{"formula": "Cl2O2Os", "sg": "I4/mmm", "case": "two-dimensional structure, 3 layers", "xc": "r2SCAN+D3(BJ)", "mean distance to the nearest neighbour [Å]": 2.035, "height between the outermost atoms [Å]": 18.76, "mean spacing of the layers [Å]": 7.068}
{"formula": "Rb2AgTaS4", "sg": "Fddd", "case": "(010) surface, 6.8 Å film", "xc": "HSE06", "mean distance to the nearest neighbour [Å]": 2.549, "distance between the film's outermost nuclei [Å]": 5.273, "shortest distance between two atoms [Å]": 2.266}
{"formula": "Ca3PtAl3Sn2", "case": "(10-10) film, about 12 Å thick (on the ordered crystal's own axes), with Li for the outermost Ca", "xc": "GGA-PBEsol", "mean distance to the nearest neighbour [Å]": 2.772, "height between the outermost atoms [Å]": 10.90, "distance from a replaced site to the nearest atom of the rest of the film [Å]": 2.607}
{"formula": "AuNbS3", "sg": "P21/m", "case": "two-dimensional structure, 1 layer", "xc": "r2SCAN+D3(BJ)", "mean distance to the nearest neighbour [Å]": 2.364, "height between the outermost atoms [Å]": 6.088, "lattice constant a [Å]": 3.289, "lattice constant b [Å]": 7.397}
{"formula": "Ga3NiSr", "sg": "I4mm", "case": "(100)-oriented surface, 6.4 Å film", "xc": "r²SCAN", "mean distance to the nearest neighbour [Å]": 2.564, "distance between the film's outermost nuclei [Å]": 4.505, "shortest distance between two atoms [Å]": 2.346}
{"formula": "TiCrAs", "sg": "P-62m", "case": "(10-10) surface, 11.4 Å film", "xc": "GGA-PBEsol", "mean distance to the nearest neighbour [Å]": 2.452, "distance between the film's outermost nuclei [Å]": 9.808, "shortest distance between two atoms [Å]": 2.337}
{"formula": "Al4IrNi2Ru", "sg": "R-3m", "case": "(11-20)-oriented surface, 8.3 Å film", "xc": "r²SCAN", "mean distance to the nearest neighbour [Å]": 2.485, "distance between the film's outermost nuclei [Å]": 6.444, "shortest distance between two atoms [Å]": 2.422}
{"formula": "BeHgS3Zn", "sg": "Imm2", "case": "(100)-oriented surface, 5.6 Å film", "xc": "HSE06", "mean distance to the nearest neighbour [Å]": 2.232, "distance between the film's outermost nuclei [Å]": 4.286, "shortest distance between two atoms [Å]": 2.049}
{"formula": "MnRhSb", "sg": "F-43m", "case": "(110)-oriented surface, 6.4 Å film", "xc": "r²SCAN", "mean distance to the nearest neighbour [Å]": 2.580, "distance between the film's outermost nuclei [Å]": 4.401, "shortest distance between two atoms [Å]": 2.522}
{"formula": "Cd3Mg2S4Se", "sg": "R3m", "case": "(11-20)-oriented surface, 4.1 Å film", "xc": "HSE06", "mean distance to the nearest neighbour [Å]": 2.422, "distance between the film's outermost nuclei [Å]": 2.392, "shortest distance between two atoms [Å]": 2.355}
{"formula": "CuPt4Sn", "sg": "C2/m", "case": "(100)-oriented surface, 6.6 Å film", "xc": "r²SCAN", "mean distance to the nearest neighbour [Å]": 2.636, "distance between the film's outermost nuclei [Å]": 4.750, "shortest distance between two atoms [Å]": 2.593}
{"formula": "YGaF6", "sg": "Fm-3m", "case": "(001) surface, 12.2 Å film", "xc": "HSE06", "mean distance to the nearest neighbour [Å]": 1.915, "distance between the film's outermost nuclei [Å]": 11.82, "shortest distance between two atoms [Å]": 1.767}